Simulation summary

Crystal  Symmetry  System  Theory  Remark  Mean atomic volume [Å3/atom]
rhombohedral Sc2InTe  R-3m, No. 166  -  MACE-MPA-0 (machine-learned potential)  -  24.9
tetragonal PbHg2ZnTe4  P-4m2, No. 115  -  PET-MAD-S 1.6+D3(BJ) (machine-learned potential)  -  35.7
cubic Sr2RuAlO6  Fm-3m, No. 225  biaxially strained by +1% in the (001) plane  MACE-MPA-0 (machine-learned potential)  not the ground state  11.9
Sr3RuS6  R-3c  -  DFT-r2SCAN  -  22.6
orthorhombic SiCoGe  Pnma, No. 62  -  DFT-PBEsol  -  13.8
FeRuCo16  C2/m  -  MACE-MPA-0 (machine-learned potential)  -  11.2
hexagonal Ni2PdCuIn2  P-6m2, No. 187  -  DFT (LDA)  -  14.3
tetragonal Rh8Au  I4/mmm, No. 139  -  DFT-PBEsol  -  14.0